Computed values

According to MN15, InAl4PAs4 [Imm2] has a calculated widest gap near the Fermi level of 3.319 eV and a calculated gap between filled and empty levels of 3.319 eV.

According to r²SCAN, LiBaSb [P6_3/mmc] has a calculated widest gap near the Fermi level of 1.102 eV and a calculated gap between filled and empty levels of 1.102 eV.

According to HSE06, gold replacing silver (site 1 of 2) in BeAg2SiTe4 [I-4] (1 out of 16) has a calculated widest gap near the Fermi level of 1.750 eV and a calculated gap between filled and empty levels of 1.750 eV.

At the optB86b-vdW level, Cu2ZnSiS4 [Pc] shows a calculated widest gap near the Fermi level of 1.715 eV and a calculated gap between filled and empty levels of 1.715 eV. When Cu2ZnSiS4 (orthorhombic, wurtzite-derived, Pmn21) is measured, the band gap is 2.94 eV.

According to HSE06, manganese replacing iron in MgFe2O4 (magnesium ferrite) [P2/m] (1 out of 8) has a calculated widest gap near the Fermi level of 2.207 eV, a calculated gap between filled and empty levels of 2.207 eV, a net spin moment of the cell of 1 μB and a largest spin moment on one atom of 3.988 μB.

According to HSE06, cadmium replacing indium (site 2 of 2) in In3Ga2AlAs6 [P2] (1 out of 6) has a calculated widest gap near the Fermi level of 0.746 eV and a calculated gap between filled and empty levels of 0.000 eV.

According to r²SCAN+D3(BJ), a neutral O interstitial in Sr2AgAuO4 [C2/m] (24-atom cell) has a calculated widest gap near the Fermi level of 0.862 eV and a calculated gap between filled and empty levels of 0.294 eV.

At the HSE12s level, chalcopyrite copper indium sulfide shows a calculated widest gap near the Fermi level of 1.424 eV and a calculated gap between filled and empty levels of 1.424 eV. In the lab, it shows a band gap of 1.5 eV (tetragonal, direct).